First-principles data

1. an As dangling bond (backed by one Al, one Ga and one In) near the interface of Al2O3 on As-terminated In0.5Ga0.5As(001), 1.1 Å into the In0.5Ga0.5As from interface 1, the upper As-terminated (001) face of In0.5Ga0.5As against Al2O3, total charge 0, reaction: As• + H2 → As-H + H: LC-ωPBE + transition-state theory with a kT/h prefactor (remark: one path at one site in one model; the released atom ends up bonded, not free; more than one step, with one saddle converged; not checked against measurements) lg(k_f/s⁻¹), ZPE-corrected, at 125 °C 0.9, lg(k_f/s⁻¹), ZPE-corrected, at 400 °C 6.0, log10 of the backward rate constant in s⁻¹, including ZPE correction, at 125 °C -6.7, log10 of the backward rate constant in s⁻¹, including ZPE correction, at 400 °C 1.6
2. unbroken, regular In-O bond in the vicinity of the a-SiO2-on-a-InGaZnO4 interface (model no. 2), 0.4 Å into the amorphous SiO2 from interface 1, total charge 0, reaction: In-O + HF → In-F + H-O: HISS + transition-state theory with a kT/h prefactor (remark: one path at one site in one model; the bonds that change differ from those named; not checked against measurements) lg(k_f/s⁻¹), ZPE-corrected, at 125 °C -6.8, lg(k_f/s⁻¹), ZPE-corrected, at 400 °C 1.5